DFT results

| compound | symmetry | measured | functional | result |
|---|---|---|---|---|
| fcc palladium | - | - | BLYP | magnetic moment per atom 0.33 μ_B/atom |
| rutile chromium(IV) oxide | - | a = 4.41 Å | r²SCAN+D3 | unit-cell parameter a 4.393 Å; lattice constant c 2.908 Å |
| Pd2HfIn | Fm-3m | - | r²SCAN+D4 | V/N 17.4 A^3/atom |
| B3 aluminium antimonide | - | zone-centre LO phonon = 42.1 meV, or 340 cm⁻¹ (single crystal, 300 K, p-type, infrared reflectivity) | r²SCANh | highest zone-center phonon frequency with LO-TO splitting 339 cm⁻¹; longitudinal optical phonon frequency at the Γ point 339 cm⁻¹ |